Formula	Space group	System	Method	Remark	Result
WSi$_{2}$ (tungsten disilicide)	I4/mmm, #139	Cl bound to the Si vacancy, Cl adjacent to 5 W and 5 Si	RPBE on rescaled r2SCAN geometries	not checked against measurements	interstitial Cl–vacancy binding energy without zero-point correction (positive = attractive) 6.17 eV; E$_{b}$(Cl–vacancy) for interstitial Cl (positive = bound, incl. r²SCAN ZPE) 6.19 eV
gaseous Zn(OEt)	-	name: ethoxozinc	G0W0@ωB97X-D3(BJ)//ωB97X-D3(BJ)	not checked against measurements	binding energy of occupied level 1, counted from the highest, with levels of like energy grouped 8.3 eV; binding energy of occupied level 2, counted from the highest, with levels of like energy grouped 9.6 eV; binding energy of occupied level 3, counted from the highest, with levels of like energy grouped 9.9 eV; binding energy of occupied level 4, counted from the highest, with levels of like energy grouped 10.5 eV; binding energy of occupied level 5, counted from the highest, with levels of like energy grouped 13.2 eV; binding energy of occupied level 6, counted from the highest, with levels of like energy grouped 14.0 eV